Calculated properties

| crystal | system | functional | remark | segregation energy relative to a substitutional site in bulk Ru (negative = favorable segregation) [eV] |
|---|---|---|---|---|
| S at the (10-11)[1-210] symmetric tilt grain boundary in hcp Ru | substituting on the most compressed Ru site, one solute atom per 0.66 nm² | r²SCAN | this method missed its lab check | -1.06 |